{"formula": "SrMg3Cl8", "sg": "R-3m", "xc": "r²SCAN+rVV10", "E above hull [meV atom⁻¹]": 44, "cohesive energy [eV/atom]": 3.85, "ρ [g/cm^3]": 2.36}
{"formula": "RbH4Cl", "sg": "Pmmn", "xc": "r2SCAN meta-GGA", "average QTAIM atomic volume of Rb [Å³]": 28.7, "average QTAIM atomic volume of H [Å³]": 9.0, "average QTAIM atomic volume of Cl [Å³]": 38.3}
{"formula": "Cs2PtBr2F4", "sg": "I4/mmm", "xc": "r²SCAN+rVV10", "Bader partial charge averaged over Cs sites [e]": 0.90, "Bader partial charge averaged over Pt sites [e]": 1.53, "Bader partial charge averaged over Br sites [e]": -0.36, "Bader partial charge averaged over F sites [e]": -0.65}
{"formula": "Cs4Ta2S11", "sg": "Pca21", "xc": "r²SCAN with spin–orbit coupling", "spin splitting of the valence band [meV]": 0.00, "spin-splitting energy ΔE (CB) [meV]": 2}
{"formula": "Zr4Co4Si7", "sg": "I4/mmm", "xc": "r2SCAN meta-GGA", "cell volume per atom [Å^3/atom]": 13.9}
{"formula": "SrAgSn2", "sg": "Cmcm", "xc": "r2SCAN meta-GGA", "EFG V_zz (Sr) [×10²¹ V/m²]": -1.98, "EFG asymmetry (Sr)": 0.59, "size of the Sr NMR quadrupolar coupling C_Q [MHz]": 14.6, "highest Sr NQR frequency [MHz]": 2.37, "EFG V_zz (Ag) [×10²¹ V/m²]": -3.46, "EFG asymmetry (Ag)": 0.08}
{"formula": "Zr4Co3Zn", "sg": "Pmm2", "xc": "r2SCAN meta-GGA", "net magnetic moment μ [μB per atom]": 0.00}
{"formula": "CrRuF6", "sg": "R-3", "xc": "r²SCAN with spin–orbit coupling", "MCA constant [MJ/m³]": -2.31, "magnetocrystalline energy [meV per magnetic atom]": -0.69, "magnetization due to electron spin [T]": 0.24}
{"formula": "Zr3Rh2Sn3", "sg": "P-62m", "xc": "r2SCAN meta-GGA", "ε′(633 nm)": 2.5, "imaginary part of the relative permittivity at 633 nm": 20}
{"formula": "RbP5", "sg": "Pmc21", "xc": "r²SCAN+rVV10", "Bader partial charge averaged over Rb sites [e]": 0.80, "Bader partial charge averaged over P sites [e]": -0.16}
{"formula": "CaCo2SiC", "sg": "Cmcm", "xc": "r2SCAN meta-GGA", "cell volume per atom [Å^3/atom]": 12.9}
{"formula": "wurtz-stannite Cu2CdSiS4", "xc": "r2SCAN meta-GGA", "VB1–VB2 splitting [eV]": 0.08}
{"formula": "Na2CaRuCl8", "sg": "P2/m", "xc": "r²SCAN+rVV10", "Bader partial charge averaged over Na sites [e]": 0.88, "Bader partial charge averaged over Ca sites [e]": 1.61, "Bader partial charge averaged over Ru sites [e]": 1.44, "Bader partial charge averaged over Cl sites [e]": -0.60}
{"formula": "RuPtCuSi", "sg": "F-43m", "xc": "r2SCAN meta-GGA", "cell volume per atom [Å^3/atom]": 12.8}
{"formula": "C16H13BrO2S", "sg": "P-1", "xc": "r²SCAN+rVV10", "Bader partial charge averaged over C sites [e]": 0.02, "Bader partial charge averaged over H sites [e]": 0.06, "Bader partial charge averaged over O sites [e]": -1.24, "Bader partial charge averaged over S sites [e]": 1.38, "Bader partial charge averaged over Br sites [e]": -0.08}
{"formula": "Ca2Au3ZnGe4", "sg": "P-4m2", "xc": "r2SCAN meta-GGA", "ε″ (interband, 0.5 eV)": 58, "ε″ (interband, 0.75 eV)": 41, "ε″ (interband, 1 eV)": 24, "ε″ (interband, 1.25 eV)": 23, "ε″ (interband, 1.5 eV)": 11, "ε″ (interband, 2 eV)": 13}